Calculated properties

Formula & Space group & System & Functional & Remark & Result \\
\hline
Al2O3 on Ge(001) & - & O atom (bonded to 2 Al at 1.69 to 1.72 Å with an angle of 130°; 0.9 Å into the amorphous Al2O3 from the interface) in a stack & HSE06 & one small model of the interface & intrinsic-atomic-orbital (IAO) charge of O (ground state) -0.98 e \\
bare RuAl(110) surface & - & F atom (in C4F3; bonded to C; F-C 1.31 Å; one of 2 alike) of reacted hexafluorobutadiene (split into 3 × F (on Al and Ru) and C4F3 (on Al and Ru)), coverage 1.00 per nm² & PBEsol ΔSCF on r2SCAN+rVV10 geometries & not checked against measurements; other products may be lower & core-level F 1s binding-energy shift (relative to F bonded to C in gaseous C4F6, 1.31 Å from its heavy neighbour, after adding the adsorbate-free surface's work function) -2.47 eV \\
amorphous oxide of In and Ga in the atomic ratio 1:1 & - & In atom (bonded to 5 O; 3.76 Å from the defect) at an O vacancy holding two H (charge +2; as one H on metal and a hydroxyl; the missing O was bonded to 1 In and 2 Ga; nearest metals Ga at 1.8 Å, Ga at 1.9 Å, In at 2.4 Å, Ga at 3.4 Å and In at 3.8 Å) & HSE06 on r2SCAN geometries & such values missed their lab check, which had only other elements; a learned potential made the glass & quadrupole coupling C_Q of ¹¹⁵In -290 MHz \\
InGaZnO4 & P2/m & Si on Ga's site next to a vacancy of Ga, Ga and Zn ordered in rows, charge -1, spin 1/2, about C1 symmetry, nucleus: Zn with 4 O at 1.91 to 2.01 Å, 2.27 Å from the atom with the most spin & HSE06 & this charge is never the stable one; the isotropic part lacks core polarization & principal ⁶⁷Zn hyperfine value (smallest in size) -22.4 MHz; principal ⁶⁷Zn hyperfine value (middle in size) -31.9 MHz; principal ⁶⁷Zn hyperfine value (largest in size) -34.0 MHz \\
rock-salt ZrN & Fm-3m & P migration by the vacancy mechanism, path: the lowest for long-range travel, on N's site, paired with a vacancy of N & PBEsol & not checked against measurements & lowest principal value of the saddle's elastic dipole less the ground state's orientation average (positive if it expands the crystal) -14.7 eV; middle principal value of the saddle's elastic dipole less the ground state's orientation average (positive if it expands the crystal) 2.5 eV; highest principal value of the saddle's elastic dipole less the ground state's orientation average (positive if it expands the crystal) 30.9 eV \\
clean TiN(100) vs. a-HfO₂ with 6.7 OH/nm² & - & initial uptake of tetrakis(dimethylamido)hafnium after the inhibitor acetylacetone (enol) (100 Pa; a layer with a one-molecule gap in each cell wherever it stays), precursor at 10 Pa & transition-state theory on optB88-vdW//r2SCAN+rVV10 (no better than guessing on published processes) & r2SCAN+rVV10 missed its lab check on sticking probabilities; first steps on ideal surfaces, not a film's selectivity; one patch of a glass that a learned potential made; the limits are for a further step that takes 1 s or no time; this approach missed its lab check on selectivity; uptake on HfO2 is rough; uptake on TiN(100) may be too low & lower limit of log10 of the uptake rate on TiN(100) over that on HfO2 (150 °C) -16.4; lower limit of log10 of the uptake rate on TiN(100) over that on HfO2 (250 °C) -15.0; lower limit of log10 of the uptake rate on TiN(100) over that on HfO2 (350 °C) -14.8; upper limit of log10 of the uptake rate on TiN(100) over that on HfO2 (150 °C) -5.7; upper limit of log10 of the uptake rate on TiN(100) over that on HfO2 (250 °C) -4.8; upper limit of log10 of the uptake rate on TiN(100) over that on HfO2 (350 °C) -4.2 \\
B4 Zn₀.₆₇Mg₀.₃₃O with 2.08 uncompensated O vacancies per 100 O sites & - & stress-free, one quasi-random Zn32Mg16O47 cell & HSE06 & not checked against measurements & longitudinal sound speed along c at open circuit 6.68 km/s \\
bare Co(0001) slab & - & tetrakis(dimethylamido)hafnium adsorbed on a full inhibitor layer of aniline (bound by aniline → C6H6N* + ½ H2; 2.0 per nm²), 1.47 nm² cell, gas at 10 Pa & transition-state theory on rev-vdW-DF2//r2SCAN+rVV10 & not checked against measurements; the inhibitors move aside, over an unknown barrier; with estimated vibrations & log10 of the equilibrium fractional coverage by the intact molecule, ignoring reactions (250 °C) -6.8 \\
free-standing HfO₂ slab (parent phase: polar orthorhombic Pca21, orientation: (101), cation layers: 6) & - & polar axis c, bare & r2SCAN+rVV10 & not checked against measurements & energy of the crystal that it was cut from relative to the bulk monoclinic (P21/c) phase 44.8 meV per cation \\
SnO2 (P42/mnm) with Mo on 6.25% of the Sn sites (1.7×10²¹ cm⁻³) & - & periodic array of neutral dopants, at the undoped r2SCAN lattice & r2SCAN & not checked against measurements & mean linear lattice strain if the cell were freed -0.078 %; lattice strain along c if the cell were freed 0.040 %; lattice strain perpendicular to c if the cell were freed -0.137 %; linear lattice strain per dopant density -0.45 Å³; theoretical change in the band gap from the dopants' lattice strain alone 0.022 eV \\
adsorbed XeF₂ on bare Ni(111) & - & coverage 1.20 per nm², reacted: split into Xe (unbound) and 2 × F (on Ni), 2 Xe-F bonds opened & r2SCAN+rVV10 & - & nonlocal dispersion term of the adsorption energy -0.33 eV \\
bixbyite diindium trioxide & - & B(In), on the 24d site with 6 O neighbours at a mean 2.19 Å & G0W0@r2SCAN + r2SCAN relaxation energies & the carriers may be the host's own; a charge may not be stable; the host's gap may be too narrow; the carriers probably lie mostly on the host's atoms; not converged with the cell's size; not checked against measurements & transition level above valence band (+3/+2) 0.19 eV \\